Simulation summary

r²SCAN+U predicts that NaCeP4O12 (P21/c) has a Ce magnetic moment of 0.95 μB.

r²SCAN gives GdMn4Al8 (I4/mmm) an interband contribution to ε2 at 0.5 eV of 66, an interband contribution to ε2 at 0.75 eV of 43, an interband contribution to ε2 at 1 eV of 41, an interband contribution to ε2 at 1.25 eV of 30, an interband contribution to ε2 at 1.5 eV of 19 and an interband contribution to ε2 at 2 eV of 17.

r²SCAN gives LiGd2RhO6 (P21/c) a density of states at the Fermi energy of 0.19 per eV per atom.

r²SCAN gives Ta3Rh3Pd2 (Pmmm) a bulk modulus B0 of 249 GPa.

r²SCAN gives SrSn(AsO4)2 (P-3) a bulk modulus B0 of 50 GPa.

r²SCAN gives Rb2GdYO4 (P-3m1) a ΔE to next VB (same spin) of 0.01 eV.

r²SCAN gives CaPdSeO6 (P312) an electron effective mass mn* (density of states) of 5.8 m_0, an effective density of states in the conduction band at 300 K of 3.5e+20 per cm³, an energy distance from the lowest conduction band to the next of 0.32 eV, a hole effective mass mh* of 5.3 m_0, a hole density-of-states effective mass of 7.9 m_0 and a Nv at 300 K of 5.6e+20 per cm³.

HSE predicts that spinel cobalt manganite has a computed bandgap of 2.69 eV.

r²SCAN predicts that Sr6N3Br2F (P-3m1) has a r2SCAN gap without SOC of 2.10 eV.

r²SCAN gives strontium metaphosphate (C2/c) an average volume of strontium atoms by Bader partitioning of 17.5 Å3, an average volume of phosphorus atoms by Bader partitioning of 2.9 Å3 and an average volume of oxygen atoms by Bader partitioning of 16.7 Å3.

r²SCAN+rVV10 predicts that CsAuAl2Br8 (R-3) has an average Bader charge of Cs of 0.86 e, an average Bader charge of Au of 0.38 e, an average Bader charge of Al of 2.35 e and an average Bader charge of Br of -0.74 e.

r²SCAN predicts that C18H22N2O4 (P-1) has a r2SCAN gap without SOC of 4.11 eV.

r²SCAN predicts that Y8RuZn2 (C2/m) has a Js of 0.035 T and a spin polarization ratio at the Fermi level of 0.0 %.

r²SCAN gives Fe6AlSn (P4/mmm) a ħω_p (intraband, unscreened) of 5.82 eV, a minimum unscreened plasma energy over polarizations of 5.60 eV, a plasmonic quality factor −ε1/ε2 at 633 nm of 0.25, a solar energy absorption of an opaque layer of 38 %, a daylight transmittance of a 10 nm film of 29 % and an average imaginary part of the interband relative permittivity (800–2500 nm) of 24.

r²SCAN+rVV10 predicts that K4Ag2AsP (Amm2) has a hole effective mass along a of 2.4 m_0, a hole eff. mass (c direction) of 2.7 m_0 and a hole effective mass along [010] of 4.6 m_0.

r²SCAN+rVV10 predicts that C19H15NOS2 (P21) has an electron band mass of 4.40 m_0.

r²SCAN gives Sc4InSnN (Cmcm) an atomic volume of 20.5 Å³/atom.

r²SCAN gives La2TiGe6 (Fm-3m) a bulk modulus B0 of 87 GPa.

r²SCAN predicts that TiNiPd2 (P4/mmm) has a reflectance at 450 nm of 66 %, a reflectance at 550 nm of 68 %, a reflectance at 633 nm of 65 % and a reflectance at 650 nm of 65 %.

r²SCAN+rVV10 shifted to the HSE06 gap predicts that C16H11NOS (Cc) has a direct absorption onset at α = 1 μm⁻¹ of 3.20 eV, a computed onset–gap separation (E_onset − E_gap) of 0.05 eV, a direct absorption onset at α = 10 μm⁻¹ of 3.82 eV, an α_dir(589 nm) of 0.00 per μm and an ideal solar cell efficiency for a 0.5 μm thick absorber with direct absorption only of 2.5 %.

r²SCAN predicts that Ta6RhPd (Pm-3) has a tantalum 5d occupation number per atom of 4.0, a centre of gravity of the occupied Ta 5d states with respect to the Fermi energy of -2.44 eV, a rhodium 4d occupation number per atom of 8.1, a centre of gravity of the occupied Rh 4d states with respect to the Fermi energy of -3.41 eV, a palladium 4d occupation number per atom of 9.0 and a centre of gravity of the occupied Pd 4d states with respect to the Fermi energy of -4.33 eV.

r²SCAN gives CuAl (P-6m2) a ħω_p (intraband, unscreened) of 6.16 eV, a minimum unscreened plasma energy over polarizations of 6.10 eV, a lowest bulk plasmon energy of 15.91 eV, a plasmonic quality factor −ε1/ε2 at 633 nm of 0.29, a solar energy absorption of an opaque layer of 30 % and a daylight transmittance of a 10 nm film of 12 %.

r²SCAN+rVV10 predicts that PdBiSb (P4/nmm) has an atomic volume of 24.7 Å³/atom.

r²SCAN shifted to the HSE06 gap predicts that Ag2MoO5 (C2/c) has a static refractive index n(0) of 3.23, an electronic dielectric constant of 10.4, a refractive index at a wavelength of 589 nm of 2.52, an optical birefringence (λ → ∞) of 1.569, a Δn(589 nm) of 1.598 and a direct absorption onset at α = 1 μm⁻¹ of 1.01 eV.